DFT results

We ran PET-OMat-S (machine-learned potential) on ZrMo5 in No. 65 and found that its Voigt–Reuss–Hill shear modulus is 83.20 GPa, its polycrystalline Young's modulus (Hill) is 220.5 GPa, its VRH Poisson's ratio is 0.325, its longitudinal acoustic velocity (polycrystalline average) is 5.811 km/s, its transverse wave speed cT in a polycrystalline solid is 2.957 km/s and its Debye temperature from elastic wave velocities is 386.7 K.

When Co3CuAl2 in No. 156 is calculated with MACE-MPA-0 (machine-learned potential), the Voigt–Reuss–Hill shear modulus is 63.34 GPa, the polycrystalline Young's modulus (Hill) is 165.4 GPa, the C11 is 240.4 GPa, the C12 is 97.63 GPa, the C13 is 82.78 GPa and the C33 is 269.2 GPa.

When NiAu7 in No. 139 is calculated with SevenNet-0 (machine-learned potential) (remark: doubtful), the Voigt–Reuss–Hill shear modulus is 7.66 GPa, the polycrystalline Young's modulus (Hill) is 22.56 GPa, the maximum zone-centre phonon frequency ω_max of the modelled cell is 133.2 cm^-1, the VRH Poisson's ratio is 0.471, the longitudinal acoustic velocity (polycrystalline average) is 2.863 km/s and the transverse wave speed cT in a polycrystalline solid is 0.666 km/s.

We ran MACE-MPA-0 (machine-learned potential) on Pd3Al in No. 194 and found that its Voigt–Reuss–Hill shear modulus is 25.16 GPa, its polycrystalline Young's modulus (Hill) is 71.58 GPa, its C11 is 214.2 GPa, its C12 is 135.4 GPa, its C13 is 111.6 GPa and its C33 is 244.3 GPa.

We ran EAM (force field) on Ni in No. 166 and found that its Voigt–Reuss–Hill shear modulus is 77.02 GPa, its polycrystalline Young's modulus (Hill) is 199.7 GPa, its C11 is 303.1 GPa, its C12 is 136.2 GPa, its C13 is 82.94 GPa and its C33 is 272.5 GPa. Measurements on Ni (Fm-3m) find a shear modulus of 80 GPa and a Young's modulus of 199.5 GPa (293 K, unmagnetised, soft).

When FeIr2Zn in No. 123 is calculated with MACE-MPA-0 (machine-learned potential) (remark: not the ground state), the Voigt–Reuss–Hill shear modulus is 83.88 GPa, the polycrystalline Young's modulus (Hill) is 223.2 GPa, the C11 is 373.8 GPa, the C12 is 76.90 GPa, the C13 is 198.9 GPa and the C33 is 278.1 GPa.

When NaBa2O6Cl in No. 225 is calculated with PBEsol, the Voigt–Reuss–Hill shear modulus is 53.88 GPa, the polycrystalline Young's modulus (Hill) is 136.0 GPa, the C11 is 161.9 GPa, the C12 is 62.20 GPa and the C44 is 56.76 GPa.

We ran PBEsol on TiIn7 in No. 225 (remark: doubtful) and found that its Voigt–Reuss–Hill shear modulus is 6.68 GPa, its polycrystalline Young's modulus (Hill) is 19.30 GPa, its C44 is 4.41 GPa, its VRH Poisson's ratio is 0.444, its longitudinal acoustic velocity (polycrystalline average) is 2.958 km/s and its transverse wave speed cT in a polycrystalline solid is 0.936 km/s.

We ran PBEsol on ZnInPS in R3m and found that its Voigt–Reuss–Hill shear modulus is 31.36 GPa, its polycrystalline Young's modulus (Hill) is 81.73 GPa, its C11 is 117.5 GPa, its C12 is 47.13 GPa and its C13 is 41.07 GPa.

When BaNiO2 in No. 152 is calculated with SevenNet-0 (machine-learned potential), the Voigt–Reuss–Hill shear modulus is 27.40 GPa, the polycrystalline Young's modulus (Hill) is 73.79 GPa, the C11 is 106.9 GPa, the C12 is 64.61 GPa, the C13 is 64.01 GPa and the C33 is 123.8 GPa.

When Ge3Si3N8 in No. 174 is calculated with PBEsol, the Voigt–Reuss–Hill shear modulus is 97.80 GPa, the polycrystalline Young's modulus (Hill) is 254.0 GPa, the C11 is 343.3 GPa, the C12 is 168.1 GPa and the C13 is 100.7 GPa.

We ran PET-OMat-S (machine-learned potential) on MnFe2Ga3 in No. 65 and found that its Voigt–Reuss–Hill shear modulus is 46.43 GPa, its polycrystalline Young's modulus (Hill) is 121.3 GPa, its VRH Poisson's ratio is 0.307, its longitudinal acoustic velocity (polycrystalline average) is 4.568 km/s, its transverse wave speed cT in a polycrystalline solid is 2.412 km/s and its Debye temperature from elastic wave velocities is 341.1 K.